cubic PuGe3 [Pm-3m] by LDA (remark: not the ground state) → formation energy -0.48 eV/atom
R-phase TiNi [P-3], (0001) plane strained biaxially by +2% by PBEsol → density of states within about 0.4 eV of the Fermi level 1.243 states/eV per atom, energy relative to the unstrained cell 5.382 meV/atom, mean in-plane stress, positive in tension 3.400 GPa
Ru3CuPtNi7 [Pmmm] by PET-OMat-S (machine-learned potential) → shear modulus (Hill average) 80.54 GPa, Young's modulus (Hill average) 213.8 GPa, Poisson's ratio (Hill average) 0.327, longitudinal speed of sound in a polycrystal 5.318 km/s, transverse speed of sound in a polycrystal 2.695 km/s, elastic Debye temperature 391.3 K
cubic CoNbTaTi [F-43m], lattice parameters set to TiTaMoCo values by rSCAN → magnetic moment 0.10 μB/atom
rhombohedral CdSrS2O8 [R-3] by TASK → theoretical smallest direct gap 6.908 eV
CuV2O6 [P-1], -1.6% biaxial strain in the (001) plane by PBEsol → volume 12.4 Å³/atom
tetragonal ZrCaLi2As4 [P4mm], under biaxial strain of +1.5% in the (110) plane, other dimensions fixed by r2SCAN → density of states within about 0.2 eV of the Fermi level 0.316 states/eV per atom, energy relative to the unstrained cell 3.516 meV/atom, mean in-plane stress, positive in tension 2.085 GPa
Au4Ag3In3Sn2 [R3m] by LDA → density of states within about 0.4 eV of the Fermi level 0.343 states/eV per atom
trigonal Zn2Be4Se5Te [P3m1], (0001) plane strained biaxially by +1% by GW (G0W0@HSE06) → theoretical band gap 3.48 eV
tetragonal Ni2UGe2 [I4/mmm], under biaxial strain of +3% in the (100) plane, other dimensions fixed by SCAN+rVV10 → theoretical band gap 0.00 eV [observed: unstrained Ni2UGe2 (ThCr2Si2 type, I4/mmm): band gap 0 eV (a metal, no gap)]
Ru2Si [P63/mmc] by PBEsol → density of states within about 0.2 eV of the Fermi level 1.314 states/eV per atom
CrB-type VB, under uniaxial strain of -2.25% in the [100] direction by PBEsol → density of states within about 0.2 eV of the Fermi level 0.307 states/eV per atom, mean Fermi velocity 4.160 10⁵ m/s, energy relative to the unstrained cell 6.907 meV/atom, uniaxial stress, positive in tension -10.86 GPa
Ba3CaAg4Se2Te2F4 [I4mm], +2.4% biaxial strain in the (001) plane, other dimensions held by r2SCAN → energy relative to the unstrained cell 8.199 meV/atom, mean in-plane stress, positive in tension 2.490 GPa
triclinic C4H5N3O2 [P1], under uniaxial strain of -1% in the [010] direction by HSE06+D3 (remark: doubtful) → electron effective mass 2.56 m_e
CCl4 [Cmc21] by HSE06+BSE → binding energy of the lowest direct exciton 3.027 eV, refractive index at 589 nm with excitons 1.712
triclinic C8H6ClN [P-1] by r2SCAN+D3(BJ) (remark: doubtful) → electron effective mass 3.38 m_e
orthorhombic CuMn3 [Pmmn] by PBEsol (remark: doubtful) → magnetic moment 0.22 μB/atom
rhombohedral Sn4AuCo2 [R-3m], pressure: 10 GPa by PBEsol+DMFT → theoretical band gap 0.00 eV
C2H10BN [P21/c], at 1.5 GPa by HSE06+D3 (remark: doubtful) → hole mass (harmonic mean over directions) 2.691 m_e
RhCo3 [P-6m2], on the lattice of FeCo3 by HSE06 → magnetic moment 1.58 μB/atom
Y2C electride, applied [11-20]–[0001] shear of +3.38% by mBEEF → density of states within about 0.2 eV of the Fermi level 0.695 states/eV per atom, mean Fermi velocity 2.132 10⁵ m/s
monoclinic Mo3Cr4 [C2/m], under biaxial strain of +2.25% in the (001) plane, other dimensions fixed by r2SCAN → reflectance at 589 nm 63.99 %, refractive index at 589 nm 4.114, extinction coefficient at 589 nm 4.420, refractive index at 193 nm 0.773, extinction coefficient at 193 nm 2.752
tetragonal Ni3Cr2 [I4/mmm] by r2SCAN → volume 10.6 Å³/atom
ReCl6 [P-31m] by PBEsol+SOC → density of states within about 0.2 eV of the Fermi level 0.676 states/eV per atom, largest spin moment on one atom 0.511 μB, largest orbital moment on one atom, in size 0.155 μB